{"formula": "TiPd2", "sg": "I4/mmm", "xc": "r2SCAN+D3(BJ)-ATM", "mean atomic volume [Å³/atom]": 15.1}